First-principles data

monoclinic Ga2O3, Hf substitutional on Ga neighboring a Ga vacancy defect, on the Ga site with 4 O neighbours at a mean 1.84 Å and the Ga site with 4 O neighbours at a mean 1.84 Å, net spin 2 μB at charge +2 and 1 μB at charge +1
functional: DFT (r2SCAN)
remark: the spin is unsure; one charge is never the lowest (negative U); the pair isn't bound at some charges; the host also self-traps holes; such energies were too low in their lab check
vertical photoionization energy (hole release from charge +2): 2.57 eV

rutile TiO2 in P42/mnm, #136, Mg substitutional on Ti, net spin 0 μB at charge 0 and 1 μB at charge -1, in a metastable form at charge -1
functional: DD-r2SCAN
remark: the same atoms are lower as another defect; one charge is never the lowest (negative U); depends on the cell's size; such values missed their lab check
vertical photoionization energy (electron release from charge -1): 1.32 eV